a-InGaZnO₄ (low density, 5.53 g/cc), Ga atom (bonded to 4 O; 3.78 Å from the defect) at an O vacancy (charge 0; the missing O was bonded to 1 Ga and 2 Zn; nearest metals Ga at 1.4 Å, Zn at 1.8 Å, Ga at 2.9 Å, Zn at 3.1 Å and Ga at 3.8 Å) | LAK on r²SCAN geometries (remark: such values missed their lab check; a learned potential made the glass) | ⁷¹Ga quadrupole coupling C_Q (eQV_zz/h): -18.7 MHz